Computed values

- alpha-quartz SiO2 (P3221), Ge on Si's site next to Hf on Si's site, charge -1, spin 1/2, about C1 symmetry, nucleus: O with 1 Si at 1.59 Å and 1 Ge at 1.81 Å, 1.81 Å from the atom with the most spin: r2SCAN on HSE06 geometries (remark: a lower, rearranged state exists) e²qQ/h for ¹⁷O -5.13 MHz, N↑ − N↓ in the atom's Voronoi cell 0.045 electrons
- α-Al2O3, Al-site Re (ReAl), charge +1, spin 3/2, about C3 symmetry, nucleus: O with 3 Al at 1.86 to 2.01 Å and 1 Re at 1.98 Å, 1.98 Å from the atom with the most spin, mean of 3 alike: HSE06 hybrid DFT (remark: the sign means little, as η is near 1) e²qQ/h for ¹⁷O 2.79 MHz, asymmetry parameter η 0.94
- ordered Hf0.5Zr0.5O2 (Pc, monoclinic), Ta–Al complex (TaHf–AlZr), polar orthorhombic phase, Hf and Zr in alternate (001) planes, charge -1, spin 1/2, about C1 symmetry, nucleus: O with 2 Zr at 2.10 to 2.22 Å, 1 Ta at 2.16 Å and 1 Hf at 2.25 Å, 2.16 Å from the atom with the most spin: r2SCAN on HSE06 geometries e²qQ/h for ¹⁷O -1.93 MHz, N↑ − N↓ in the atom's Voronoi cell 0.040 electrons
- MgO (Fm-3m), Li on Mg's site next to a vacancy of O, charge 0, spin 1/2, about C4v symmetry, nucleus: O with 5 Mg at 2.06 to 2.10 Å and 1 Li at 2.15 Å, 4.78 Å from the atom with the most spin, mean of 4 alike: r2SCAN on HSE06 geometries e²qQ/h for ¹⁷O -0.52 MHz, N↑ − N↓ in the atom's Voronoi cell 0.015 electrons
- baddeleyite-type HfO2, vacancy–Ca complex (VO–CaHf), charge +1, spin 1/2, on the O site with 3 Hf at a mean 2.08 Å, about C1 symmetry, nucleus: O with 3 Hf at 2.04 to 2.19 Å, 2.54 Å from the atom with the most spin: r2SCAN on HSE06 geometries (remark: this charge is never the stable one) e²qQ/h for ¹⁷O -2.00 MHz, N↑ − N↓ in the atom's Voronoi cell 0.113 electrons
- InGaZnO4 (P2/m, monoclinic), Ga-site Re (ReGa), Ga and Zn ordered in rows, charge +2, spin 1, about Cs symmetry, nucleus: O with 1 Re at 1.96 Å and 3 In at 2.25 to 2.31 Å, 1.96 Å from the atom with the most spin: r2SCAN on HSE06 geometries e²qQ/h for ¹⁷O -2.32 MHz, N↑ − N↓ in the atom's Voronoi cell 0.121 electrons
- zircon (ZrSiO4), P–N complex (PSi–NO), charge -1, spin 1/2, about C1 symmetry, nucleus: O with 1 Si at 1.61 Å and 2 Zr at 2.19 to 2.22 Å, 2.22 Å from the atom with the most spin: DD-PBE0 on HSE06 geometries (remark: this charge is never the stable one; the sign means little, as η is near 1) e²qQ/h for ¹⁷O -2.74 MHz
- wurtzite ZnO (P63mc), N on O's site next to Na on Zn's site, charge -1, spin 1/2, about C3v symmetry, nucleus: O with 4 Zn at 1.96 to 2.01 Å, 3.01 Å from the atom with the most spin, mean of 3 alike: r2SCAN on HSE06 geometries e²qQ/h for ¹⁷O 0.43 MHz, N↑ − N↓ in the atom's Voronoi cell 0.026 electrons
- m-ZrO2, Zr-site Ga (GaZr), charge +2, spin 3/2, about C1 symmetry, nucleus: O with 1 Ga at 1.92 Å and 3 Zr at 2.22 to 2.47 Å, 3.25 Å from the atom with the most spin: r2SCAN on HSE06 geometries (remark: a lower, rearranged state exists) e²qQ/h for ¹⁷O -2.58 MHz, N↑ − N↓ in the atom's Voronoi cell 0.057 electrons
- hexagonal La2O3, La-site Co (CoLa), charge -1, spin 3/2, about C3v symmetry, nucleus: O with 5 La at 2.41 to 2.82 Å, 3.55 Å from the atom with the most spin, mean of 3 alike: r2SCAN on HSE06 geometries e²qQ/h for ¹⁷O 1.26 MHz, N↑ − N↓ in the atom's Voronoi cell 0.003 electrons
- anatase TiO2, Ti-site Ni (NiTi), charge +2, spin 1, about C2 symmetry, nucleus: O with 3 Ti at 1.91 to 2.00 Å, 2.72 Å from the atom with the most spin, mean of 2 alike: r2SCAN on HSE06 geometries (remark: a lower, rearranged state exists) e²qQ/h for ¹⁷O -1.04 MHz, N↑ − N↓ in the atom's Voronoi cell 0.045 electrons
- β-Ga2O3, O–Hf complex (O_i–Hf_Ga), charge 0, spin 1/2, on the Ga site with 6 O at a mean 2.00 Å, about C1 symmetry, nucleus: O with 2 Ga at 1.86 to 1.92 Å, 1 Hf at 2.05 Å and 1 O at 2.05 Å, 2.05 Å from the atom with the most spin: r2SCAN on HSE06 geometries (remark: this charge is never the stable one) e²qQ/h for ¹⁷O -2.36 MHz, N↑ − N↓ in the atom's Voronoi cell 0.263 electrons
- diamond (C), Sn–O complex (SnC–OC), charge +1, spin 1/2, about Cs symmetry, nucleus: O with 2 C at 1.45 Å and 1 Sn at 1.88 Å, part of the defect, 2.09 Å from the atom with the most spin: r2SCAN on HSE06 geometries e²qQ/h for ¹⁷O -10.5 MHz, N↑ − N↓ in the atom's Voronoi cell 0.084 electrons
- cubic Y2O3 (Ia-3), F on O's site next to F on O's site, charge -1, spin 1/2, about C1 symmetry, nucleus: O with 4 Y at 2.22 to 2.28 Å, 3.97 Å from the atom with the most spin: PBEsol on HSE06 geometries (remark: the sign means little, as η is near 1) e²qQ/h for ¹⁷O -0.80 MHz